Formula  Space group  Case  Method  Result
NiPtO4  P-3m1  1 + 1 superlattice  HISS+SOC  average electron effective mass 1.31 m0
AgCu2I4  P-42m  -  PBEsol  cell volume per atom 31 Å³/atom
Ta2Pd  P4/nmm  -  revTPSS  reflectance (589 nm) 57.94 %; index of refraction at 589 nm 3.724; optical extinction coefficient at a wavelength of 589 nm 3.619; index of refraction at 193 nm 1.338; optical extinction coefficient at a wavelength of 193 nm 2.774
L11 PtAg  R-3m  -  vdW-DF3-opt1  cell volume per atom 16 Å³/atom